DFT results

We ran r2SCAN+SOC on Sc2SiSe (Cmcm) and found that its N(E) within ~0.2 eV of EF is 0.448 states/eV per atom.
When a MoTaAs2(10-10) slab (P-3m1, trigonal) (slab thickness = 5.7 Å) is calculated with hybrid DFT (HSE06), the N(E) within ~0.2 eV of EF is 0.603 states/eV per atom.